When Mn replacing In in CuIn2S4 (copper indium sulfide) in I4_1/amd (1/8 substitution) is calculated with DFT (PBEsol) (remark: doubtful), the electronic DOS in a window of about ±0.4 eV centered on the Fermi energy is 0.437 states/eV per atom and the spin polarisation in the vicinity of the Fermi level is 6.15 %. When O replacing B in V5B2Si in Fmmm (1/8 substitution) is calculated with TPSS, the electronic DOS in a window of about ±0.4 eV centered on the Fermi energy is 0.410 states/eV per atom.